DFT results

Calculations on Ca8PdIn2 in C2/m with r2SCAN meta-GGA yield an unscreened intraband plasma energy of 2.09 eV, a minimum principal-axis bare plasma energy ħω_p,min of 1.86 eV, an energy of the lowest-lying plasmon of 10.17 eV, a localized surface plasmon resonance quality factor −ε1/ε2 at 633 nm of 0.58, a solar absorptance αs (opaque) of 42 % and a VLT (10 nm film) of 40 %.
Calculations on L21 AgAuZn2 with r2SCAN meta-GGA yield an unscreened intraband plasma energy of 9.30 eV, an energy of the lowest-lying plasmon of 11.38 eV, a localized surface plasmon resonance quality factor −ε1/ε2 at 633 nm of 7.1, a solar absorptance αs (opaque) of 17 %, a VLT (10 nm film) of 52 % and an average interband ε₂ between 800 and 2500 nm of 13.
Calculations on orthorhombic Sr3Ag9In2 in No. 71 with r2SCAN meta-GGA yield an unscreened intraband plasma energy of 4.22 eV, a minimum principal-axis bare plasma energy ħω_p,min of 3.66 eV, an energy of the lowest-lying plasmon of 8.03 eV, a localized surface plasmon resonance quality factor −ε1/ε2 at 633 nm of 1.2, a solar absorptance αs (opaque) of 24 % and a VLT (10 nm film) of 36 %.
With r2SCAN meta-GGA, we obtain for orthorhombic YRh in No. 63 an unscreened intraband plasma energy of 2.24 eV, a minimum principal-axis bare plasma energy ħω_p,min of 1.80 eV, an energy of the lowest-lying plasmon of 10.17 eV, a localized surface plasmon resonance quality factor −ε1/ε2 at 633 nm of 0.02, a solar absorptance αs (opaque) of 41 % and a VLT (10 nm film) of 18 %.